Calculated properties

| Crystal | Symmetry | System | experimental value | Functional | Remark | Result |
|---|---|---|---|---|---|---|
| PbHfSi3O9 | P-6c2 | - | - | PBEsol | - | orientationally averaged effective hole mass (harmonic average) 1.117 m0 |
| HfSi5N8 | I-4 | - | - | PBEsol | doubtful | orientationally averaged effective hole mass (harmonic average) 1.984 m0 |
| GaIn3N4 | Pm | - | - | r²SCAN | - | orientationally averaged effective hole mass (harmonic average) 0.141 m0 |
| Ba2PbTi3O9 | P4/mmm | under 5 GPa | - | r²SCAN | doubtful | orientationally averaged effective hole mass (harmonic average) 1.499 m0 |
| In2GaAlN4 | Cm | uniaxial strain ∥ [100]: +2.25%, transverse dimensions constant | - | BLYP | - | orientationally averaged effective hole mass (harmonic average) 0.283 m0 |
| LiCaP | P-62m | -1% biaxial strain in the (0001) plane | - | rSCAN | - | orientationally averaged effective hole mass (harmonic average) 0.351 m0 |
| rhombohedral aluminium carbide | R-3m | +4.5% biaxial strain parallel to (0001) | - | r²SCAN | - | orientationally averaged effective hole mass (harmonic average) 0.656 m0 |
| lithium gallium sulfide (LiGaS2) | Amm2 | - | - | PBEsol | doubtful | orientationally averaged effective hole mass (harmonic average) 0.985 m0 |
| ZrGeSi2O8 | C2/m | - | - | PBE | - | orientationally averaged effective hole mass (harmonic average) 1.534 m0 |
| KBiGe2O6 | I-42m | - | - | r2SCAN+rVV10 | doubtful | orientationally averaged effective hole mass (harmonic average) 1.312 m0 |
| wurtzite AlSb | P63mc | -3% biaxial strain in the (0001) plane | unstrained AlSb (F-43m): hole mass = 0.4 m_e (mean value) | PBEsol | - | orientationally averaged effective hole mass (harmonic average) 0.222 m0; strain energy per atom 20.71 meV per atom; average in-plane stress (tensile positive) -3.882 GPa |
| Ga3AlP4 | Amm2 | - | - | PBEsol+D3 | - | orientationally averaged effective hole mass (harmonic average) 0.223 m0 |
| BST50 (BaSrTi2O6) | P4/mmm | -1.5% biaxial strain parallel to (001) | - | LDA | doubtful | orientationally averaged effective hole mass (harmonic average) 1.107 m0 |
| indium(III) phosphide (InP) | - | - | hole mass = 0.64 m_e (weighted average) | PBE | - | orientationally averaged effective hole mass (harmonic average) 0.095 m0 |
| Pb2CuTeO6 | I4/m | +2% biaxial strain in the (001) plane | - | PBE+U | doubtful | orientationally averaged effective hole mass (harmonic average) 0.801 m0 |
| rutile germania | - | uniaxial strain ∥ [100]: -1.6% | - | PBE | - | orientationally averaged effective hole mass (harmonic average) 1.469 m0; strain energy per atom 1.387 meV per atom; uniaxial stress σ (positive in tension) -2.792 GPa |
| Al3GaAs4 | P-43m | +3% biaxial strain in the (111) plane | - | PBEsol+D3(BJ) | - | orientationally averaged effective hole mass (harmonic average) 0.141 m0 |
| SnGeSi4N8 | Pm | - | - | GFN1-xTB (tight binding) | - | orientationally averaged effective hole mass (harmonic average) 2.432 m0 |
| HgAl2Te4 | I-4 | at 1 GPa | - | PBEsol | - | orientationally averaged effective hole mass (harmonic average) 0.230 m0 |
| Sr3SO6 | - | sheet | - | GLLB-SC | doubtful | orientationally averaged effective hole mass (harmonic average) 1.940 m0 |
| Ge3Si3N8 | C2 | +1% biaxial strain parallel to (010) | - | PBEsol | doubtful | orientationally averaged effective hole mass (harmonic average) 1.366 m0 |
| lithium scandium tetrafluoride (LiScF4) | R-3m | - | - | LDA | - | orientationally averaged effective hole mass (harmonic average) 2.305 m0 |
| WMoS3Se | P3m1 | +1% biaxial strain parallel to (0001) | - | rev-vdW-DF2 | - | orientationally averaged effective hole mass (harmonic average) 0.664 m0 |
| Zn5S4Se | Cm | - | - | PBEsol | - | orientationally averaged effective hole mass (harmonic average) 0.351 m0 |